## In2TeSe [P63mc]
PBEsol+D3 results
elastic constant C44: 11.20 GPa
Hill-averaged Poisson ratio: 0.293